Calculated properties

compound	case	functional	remark	result
clean W(110)	reaction C6H9* + H2 → BuCCH + H* at a full inhibitor layer of 1-hexyne (bound by BuCCH → C6H9* + ½ H2; 5.4 per nm²), 1.48 nm² cell, gas at 10 Pa	transition-state theory on rev-vdW-DF2//r2SCAN+rVV10	r2SCAN+rVV10 missed its lab check on layers' densities and losses; a barrierless path may exist; a higher saddle may lie on the way; a lower path may exist; the saddle may be that of another motion	kB T² d ln k/dT for the reaction from the adsorbed state at 250 °C 0.43 eV; log10 k_fwd (k_fwd in s⁻¹, adsorbed reactant) at 250 °C 7.5; log10 of the back-reaction rate constant in s⁻¹ at 250 °C -2.1; log10 of the reaction probability per impingement at T = 250 °C -21.2
wurtzite CoO(0001) with 5.7 bridging OH per nm² (a model of cobalt's native oxide)	reaction C2H5O* + H2O → EtOH + OH* at a full inhibitor layer of ethanol (bound by EtOH + OH* → C2H5O* + H2O; 5.7 per nm²), 1.40 nm² cell, gas at 10 Pa	transition-state theory on HSE06-D3(BJ)//r2SCAN+rVV10	r2SCAN+rVV10 missed its lab check on layers' densities and losses; includes a rearrangement of the surface; the reference surface relaxed to a lower form	kB T² d ln k/dT for the reaction from the adsorbed state at 250 °C 0.60 eV; log10 k_fwd (k_fwd in s⁻¹, adsorbed reactant) at 250 °C 7.7
β-Si3N4(0001) with 6.0 OH and 6.0 NH per nm², carrying the product of O-H* + MoCp2H2 → O-MoH(C5H5)2* + H2	reaction MoH(C5H5)2* + H2 → MoH2(C5H5)2* + H* (with that H on an atom that held the fragment, and then MoC10H12 leaves to the gas), 1.50 nm² cell, gas at 10 Pa	transition-state theory on rev-vdW-DF2//r2SCAN+rVV10	not checked against measurements; the slab has a lower form	kB T² d ln k/dT for the reaction from the adsorbed state at 250 °C 1.30 eV; log10 k_fwd (k_fwd in s⁻¹, adsorbed reactant) at 250 °C -2.1; log10 of the back-reaction rate constant in s⁻¹ at 250 °C -0.5; Arrhenius activation energy for product desorption into the gas phase at 250 °C 0.71 eV; log10 of the desorption rate constant of the gaseous product in s⁻¹ at 250 °C 11.5; log10 of the reaction probability per impingement at T = 250 °C -14.7
dehydrated a-SiO2 (1.4 free OH nm⁻², strained and exposed Si)	reaction Ru(EtCp)2 → RuC14H17* + H* (Ru(EtCp)2 = bis(ethylcyclopentadienyl)ruthenium) at a full inhibitor layer of (dimethylamino)trimethylsilane (bound by SiMe3(NMe2) → SiC3H9* + C2H6N*; 0.7 per nm²), 1.45 nm² cell, gas at 10 Pa	transition-state theory on rev-vdW-DF2//r2SCAN+rVV10	not checked against measurements; an unconfirmed saddle; one patch of a glass that a learned potential made; the slab has a lower form; with estimated vibrations	kB T² d ln k/dT for the reaction from the adsorbed state at 250 °C 1.97 eV; log10 k_fwd (k_fwd in s⁻¹, adsorbed reactant) at 250 °C -7.9; log10 of the back-reaction rate constant in s⁻¹ at 250 °C 3.0; log10 of the one-way (forward) rate per site in s⁻¹ at 250 °C, with no reverse reaction -13.8
Cu2O(100) surface bearing 5.6 bridging OH groups per nm², representing the native oxide of copper	reaction O-H* + MoO2(acac)2 → O-MoO2(acac)* + Hacac (MoO2(acac)2 = bis(acetylacetonato)dioxomolybdenum), 1.43 nm² cell, gas at 10 Pa	transition-state theory on optB88-vdW//r2SCAN+rVV10	r2SCAN+rVV10 missed its lab check on sticking probabilities; a lower path may exist; crowded by its periodic images; the saddle covers only part of the step	kB T² d ln k/dT for the reaction from the adsorbed state at 250 °C 0.54 eV; log10 k_fwd (k_fwd in s⁻¹, adsorbed reactant) at 250 °C 7.7; log10 of the reaction probability per impingement at T = 250 °C -0.1
amorphous HfO2 (6.7 OH nm⁻²) with co-adsorbed WCl4 and Cl from WCl5 dissociation	reaction WCl4* + H2 → WHCl3* + HCl, 1.19 nm² cell, gas at 10 Pa	transition-state theory on ωB97M-V//r2SCAN+rVV10	not checked against measurements; one patch of a glass that a learned potential made	kB T² d ln k/dT for the reaction from the adsorbed state at 250 °C 1.38 eV; log10 k_fwd (k_fwd in s⁻¹, adsorbed reactant) at 250 °C -2.7; log10 of the back-reaction rate constant in s⁻¹ at 250 °C 8.1; Arrhenius activation energy for product desorption into the gas phase at 250 °C 0.33 eV; log10 of the desorption rate constant of the gaseous product in s⁻¹ at 250 °C 11.8; log10 of the reaction probability per impingement at T = 250 °C -16.0
TiN(111) with the next layer's N sites all occupied by O, H on one in three O, and the product of WCl5 reacting at O-H* to give O-WCl4* and HCl	reaction WCl4* + H2 → WHCl3* + HCl, 0.93 nm² cell, gas at 10 Pa	transition-state theory on optB88-vdW//r2SCAN+rVV10	not checked against measurements; a lower path may exist; the precursor's own reaction is doubtful	kB T² d ln k/dT for the reaction from the adsorbed state at 250 °C 0.98 eV; log10 k_fwd (k_fwd in s⁻¹, adsorbed reactant) at 250 °C 3.4; log10 of the back-reaction rate constant in s⁻¹ at 250 °C 12.3; log10 of the reaction probability per impingement at T = 250 °C -13.5
Si(100)-(2×1), with one H on each dimer atom, carrying the product of MoOF4 → MoOF4* (with new covalent bonds, with further changes of bonds)	reaction MoF4(μ-O)* + H2 → MoHF3(μ-O)* + HF, 1.18 nm² cell, gas at 10 Pa	transition-state theory on optB88-vdW//r2SCAN+rVV10	not checked against measurements; a higher saddle may lie on the way; other bonds change too; the precursor's own reaction is doubtful; the saddle may be that of another motion	kB T² d ln k/dT for the reaction from the adsorbed state at 250 °C 0.80 eV; log10 k_fwd (k_fwd in s⁻¹, adsorbed reactant) at 250 °C 6.0; log10 of the back-reaction rate constant in s⁻¹ at 250 °C 12.7; log10 of the reaction probability per impingement at T = 250 °C -8.2
hydroxyl-covered hexagonal La2O3(0001) (OH coverage 10.0 nm⁻²)	reaction MoCl5 → MoCl4* + Cl*, 1.20 nm² cell, gas at 10 Pa	transition-state theory on HSE06-D3(BJ)//r2SCAN+rVV10	r2SCAN+rVV10 missed its lab check on sticking probabilities; a higher saddle may lie on the way; a lower path may exist; includes a rearrangement of the surface; other bonds change too; the slab has a lower form; the surface has many forms, and lower ones may exist	kB T² d ln k/dT for the reaction from the adsorbed state at 250 °C 0.24 eV; log10 k_fwd (k_fwd in s⁻¹, adsorbed reactant) at 250 °C 11.0; log10 of the one-way (forward) rate per site in s⁻¹ at 250 °C, with no reverse reaction 4.1
bare Cu(111)	reaction [C8H17O3P]H* + HfCl4 → [C8H17O3P]HfCl3* + HCl at a full inhibitor layer of octylphosphonic acid (bound by OctPO3H2 → PC8H18O3* + ½ H2; 5.4 per nm²), less one molecule per cell,, 1.48 nm² cell, gas at 10 Pa	transition-state theory on optB88-vdW//r2SCAN+rVV10	not checked against measurements; from a constrained structure, not a true saddle; the reference layer relaxed to a lower form; the top may be a constrained point on the way into the layer; with estimated vibrations	kB T² d ln k/dT for the reaction from the adsorbed state at 250 °C 1.12 eV; log10 k_fwd (k_fwd in s⁻¹, adsorbed reactant) at 250 °C 1.3; log10 of the reaction probability per impingement at T = 250 °C -12.8
amorphous MoO3 with 4.1 OH per nm² (a model of molybdenum's native oxide)	reaction O-H* + Ru(EtCp)2 → O-Ru(EtCp)* + EtCpH (Ru(EtCp)2 = bis(ethylcyclopentadienyl)ruthenium) at a full inhibitor layer of pyridine (bound by pyridine → C5H4N* + H*; 2.0 per nm²), less one molecule per cell,, 1.46 nm² cell, gas at 10 Pa	transition-state theory on optB88-vdW//r2SCAN+rVV10	not checked against measurements; a structure isn't fully relaxed; from a constrained structure, not a true saddle; one patch of a glass that a learned potential made; with estimated vibrations	kB T² d ln k/dT for the reaction from the adsorbed state at 250 °C 0.99 eV; log10 k_fwd (k_fwd in s⁻¹, adsorbed reactant) at 250 °C 3.7; log10 of the back-reaction rate constant in s⁻¹ at 250 °C 11.6; log10 of the reaction probability per impingement at T = 250 °C -7.8
amorphous WO3 surface bearing 4.1 OH groups per square nanometer, a model of the native oxide on W metal	reaction O-H* + Ru(EtCp)(dmpd) → O-Ru(EtCp)* + Hdmpd (Ru(EtCp)(dmpd) = (2,4-dimethylpentadienyl)(ethylcyclopentadienyl)ruthenium), 1.46 nm² cell, gas at 10 Pa	transition-state theory on r2SCAN+rVV10	this method missed its lab check on sticking probabilities; a lower path may exist; one patch of a glass that a learned potential made; the saddle may be that of another motion	kB T² d ln k/dT for the reaction from the adsorbed state at 250 °C 0.23 eV; log10(A / s⁻¹) for the reaction from the adsorbed state at 250 °C 12.9; log10 k_fwd (k_fwd in s⁻¹, adsorbed reactant) at 250 °C 10.7; log10 of the back-reaction rate constant in s⁻¹ at 250 °C 10.2; log10 of the reaction probability per impingement at T = 250 °C -0.9